Computed values

Compound, Symmetry, System, Functional, Result
HgGeSe, C2/m, "(001) surface, ending in HgSe over Ge", r²SCAN+rVV10, "shift of the outer Se atoms toward the vacuum, relative to the slab midplane -0.08 Å; shift of the outer Hg atoms toward the vacuum, relative to the slab midplane 0.27 Å"
Ba4Nb14O23(100) surface, No. 65, "Ba2Nb3O8-terminated, with Nb8O7 beneath", r²SCAN, "shift of the outer Nb atoms toward the vacuum, relative to the slab midplane 0.00 Å; shift of the outer Ba atoms toward the vacuum, relative to the slab midplane -0.20 Å"
SrLa2RhO6, P21/c, "(010) surface, ending in O over O and LaO", r²SCAN, "shift of the outer O atoms toward the vacuum, relative to the slab midplane -0.45 Å"
HgMg2Se5Zn2(1110) surface, No. 119, "HgMg2Se5Zn2-terminated, with HgMg2Se5Zn2 beneath", r²SCAN+rVV10, "shift of the outer Se atoms toward the vacuum, relative to the slab midplane 0.16 Å; shift of the outer Zn atoms toward the vacuum, relative to the slab midplane -0.54 Å; shift of the outer Mg atoms toward the vacuum, relative to the slab midplane -0.40 Å; shift of the outer Hg atoms toward the vacuum, relative to the slab midplane -0.46 Å"
Ba3O9Ru2Y(0001) surface, No. 194, "terminated by half a layer of Y, with 3 O beneath", r²SCAN, "shift of the outer Y atoms toward the vacuum, relative to the slab midplane -0.15 Å"
LaOSbSe2(001) surface, No. 129, "Se-terminated, with Sb beneath", r²SCAN+rVV10, "shift of the outer Se atoms toward the vacuum, relative to the slab midplane 0.01 Å"
silver orthosilicate (Ag4SiO4), No. 86, "(110) surface plane, Ag-terminated, with O beneath", r²SCAN, "shift of the outer Ag atoms toward the vacuum, relative to the slab midplane -0.54 Å"
BaMg4Si3(102) surface, No. 123, "Mg-terminated, with Si beneath", r²SCAN, "shift of the outer Mg atoms toward the vacuum, relative to the slab midplane -0.33 Å"